First-principles data

Crystal; Space group; Functional; Result
Cs2AgVSe4; Fddd; r2SCAN+rVV10; "electron effective mass along [100] 2.9 m₀; m_e* along b 5.7 m₀; effective electron mass in the c direction 6.4 m₀"
MgMn5Ti(PO4)6; P1; r2SCAN+U; formation energy per atom -2.48 eV/atom
orthorhombic C3N7O3Rb; Pca21, orthorhombic; DFT-r2SCAN; formation energy per atom 0.06 eV/atom
triclinic C14H13N5OZn; P-1, triclinic; r2SCAN+rVV10; effective mass of electrons 2.80 m₀
Y3Pd2CuAl3; P-62m; DFT-r2SCAN; "size of the Al NMR quadrupolar coupling C_Q 1.84 MHz; highest-frequency Al NQR line 0.547 MHz"
Nb5IrPt4; P4/mmm; DFT-r2SCAN; "number of electrons in occupied 4d states per Nb atom 4.2; Nb 4d-band center vs. E_F (occupied states) -2.58 eV; number of electrons in occupied 5d states per Ir atom 7.8; Ir 5d-band center vs. E_F (occupied states) -3.30 eV; number of electrons in occupied 5d states per Pt atom 8.8; Pt 5d-band center vs. E_F (occupied states) -4.16 eV"
KTlMgF4; I4mm; r2SCAN + SOC; r²SCAN energy gap with spin-orbit interaction 4.18 eV
hexagonal AsC2SnTi4; P-6m2, hexagonal; DFT-r2SCAN; "bare intraband plasma frequency ħω_p 3.14 eV; smallest eigenvalue of the unscreened plasma frequency tensor 1.55 eV; position of the lowest plasmon resonance 19.71 eV; solar energy absorption of an opaque layer 47 %; luminous transmittance of a 10 nm thick film 28 %; energy width ΔE of the hyperbolic window 0.00 eV"
SrIrCuGa; R3m; DFT-r2SCAN; "size of the Cu NMR quadrupolar coupling C_Q 34.3 MHz; highest-frequency Cu NQR line 17.1 MHz; V_zz(Ga) 14.2 ×10²¹ V/m²; electric field gradient asymmetry η at the gallium nucleus 0.00; size of the Ga NMR quadrupolar coupling C_Q 58.7 MHz; highest-frequency Ga NQR line 29.4 MHz"
monoclinic Ag3Ga8Mg2; C2/m, monoclinic; DFT-r2SCAN; maximum ρλ over the transport axes 20.8 ×10⁻¹⁶ Ω m²
rhombohedral AuBi8Pd3; R-3, rhombohedral; r2SCAN+rVV10; mean imaginary dielectric constant ε₂ due to interband transitions at wavelengths of 800 to 2500 nm 61
Yb2Pd2In; P4/mbm; DFT-r2SCAN; "average Yb Bader charge 1.38 e; average Pd Bader charge -1.23 e; average In Bader charge -0.29 e"
orthorhombic Al2Ca3Si3; Cmcm, orthorhombic; DFT-HSE06; calculated electronic band gap 0.00 eV
Rb2TeBr2Cl4; I4/m; r2SCAN+rVV10; "elastic stiffness constant C11 28.6 GPa; elastic stiffness constant C12 6.8 GPa; elastic stiffness constant C13 12.7 GPa; elastic stiffness constant C33 23.5 GPa; elastic stiffness constant C44 6.8 GPa; elastic stiffness constant C66 4.9 GPa"
tetragonal Ag4AuZn4; I4/mmm, tetragonal; DFT-r2SCAN; "interband contribution to ε_2 at 3 eV 8.1; interband contribution to ε_2 at 5 eV 3.4"
monoclinic C5Zr6; C2/c, monoclinic; DFT-r2SCAN; "real relative permittivity (n² − k²) at 633 nm 7.9; imaginary part of the dielectric constant at a wavelength of 633 nm 14"
monoclinic C4H16Ga2MnN4S4; C2/c, monoclinic; r2SCAN+rVV10; "number of electrons in occupied 2p states per N atom 4.1; occupied N 2p band center relative to the valence band maximum -6.58 eV; number of electrons in occupied 1s states per H atom 0.6; occupied H 1s band center relative to the valence band maximum -7.22 eV; number of electrons in occupied 3d states per Mn atom 5.2; occupied Mn 3d band center relative to the valence band maximum -2.39 eV"
monoclinic C13H13N3OS; P21, monoclinic; DFT-r2SCAN; bandgap (r2SCAN, SOC not included) 2.30 eV
orthorhombic Rb2STe; Pnma, orthorhombic; r2SCAN+rVV10; "average Rb Bader charge 0.78 e; average Te Bader charge -0.49 e; average S Bader charge -1.07 e"
rhombohedral K4Nd3Se8Tb; R-3m, rhombohedral; r2SCAN+rVV10; "energy above the hull (EAH) 2 meV/atom; D_calc 4.77 g/cm³"
Zr2Fe2Zn; Immm; DFT-r2SCAN; "average Zr Bader charge 1.30 e; average Fe Bader charge -1.04 e; average Zn Bader charge -0.51 e"
C22H28N2O2S2; C2; r2SCAN+rVV10; "elastic stiffness constant C11 17.8 GPa; elastic stiffness constant C12 9.9 GPa; elastic stiffness constant C13 9.6 GPa; elastic stiffness constant C22 16.7 GPa; elastic stiffness constant C23 8.1 GPa; elastic stiffness constant C33 17.1 GPa"
hexagonal N2Sc4SnZn; P-6m2, hexagonal; DFT-r2SCAN; "interband contribution to ε_2 at 3 eV 9.3; interband contribution to ε_2 at 5 eV 8.5"
monoclinic Ca2NiP2; C2/m, monoclinic; DFT-r2SCAN; "ω_p 2.57 eV; rms band velocity at the Fermi level 3.57 ×10⁵ m/s; resistivity–mean free path product (ρλ) 29.9 ×10⁻¹⁶ Ω m²; smallest intraband plasma frequency 0.93 eV; maximum Drude plasma frequency 3.94 eV; product of bulk resistivity and mean free path (ρ_0λ) along the optimal axis 14.4 ×10⁻¹⁶ Ω m²"